NbVNi12In2 (I4/mmm) by PBEsol -> density of states within about 0.4 eV of the Fermi level 0.573 states/eV per atom
C10H20MgO12 (P-1) by HSE06+D3(BJ) -> electron effective mass 2.04 m_e